Formula  Space group  Case  Method  Result
V<sub>4</sub>C<sub>3</sub>Si  P6<sub>3</sub>/mmc  -  r2SCAN meta-GGA  C33 416.6 GPa; C44 194.1 GPa; ν<sub>VRH</sub> 0.242; longitudinal wave speed c<sub>L</sub> in a polycrystal 9.182 km s⁻¹; speed of sound (shear waves, polycrystal) 5.359 km s⁻¹; Debye temperature from elastic wave velocities 819.5 K
InN (indium mononitride)  -  uniaxial [0001] strain of -1.5%  GFN1-xTB (tight binding)  softest optical mode frequency at q = 0 (negative if unstable) 66.80 cm⁻¹